Simulation summary

| Compound | Space group | Case | Functional | Remark | Nuclear quadrupole coupling constant of ¹⁷O [MHz] |
|---|---|---|---|---|---|
| monoclinic HfO2 | P21/c | Mg on Hf's site next to Zr on Hf's site, charge -1, spin 1/2, about C1 symmetry, nucleus: O with 3 Hf at 2.04 to 2.18 Å, 2.71 Å from the atom with the most spin | r2SCAN on HSE06 geometries | this charge is never the stable one; the sign means little, as η is near 1 | 1.25 |